Simulation summary

1. SiO2 on the basal planes of 4H-SiC, C atom (bonded to 1 C at 1.42 Å and 2 Si at 1.71 to 1.83 Å; bonded to the added C; 4.4 Å into the 4H-SiC from the interface at the Si face (0001) of 4H-SiC) at interstitial C (charge -1; spin moment 1 μB; 3.1 Å into the 4H-SiC from the interface at the Si face (0001) of 4H-SiC) in a stack: hybrid DFT (HSE06) (remark: one small model of the interface) IAO atomic charge of carbon in the electronic ground state -0.72 e